Calculated properties

Formula	Symmetry	Functional	Remark	Enthalpy of mixing ΔH_mix from the P213 end members IrSbS and IrAsS [meV atom⁻¹]
Ir2SbAsS2	P21	PBE0	doubtful: it includes the strain energy of another functional's geometry	34.90